Task: estimate the hybrid DFT (HSE06) result for In2Se5 [I4/m, tetragonal].
Answer: average electron effective mass 0.21 m0

Task: estimate the DFT (r2SCAN) result for a La2CoSi(11-20) slab [R3m, rhombohedral] (film 4.0 angstroms in thickness).
Answer: work function φ 3.05 eV

Q: What does DFT (r2SCAN) give for a Sr_{Ba} center in BaPtPdAl2 [Cmme, orthorhombic] (1/6 substitution)?
A: The substitution energy is -0.44 eV.

Task: estimate the GW (G0W0@r²SCAN) result for Ge2SeTe [P21/m].
Answer: calculated Eg (direct) 0.508 eV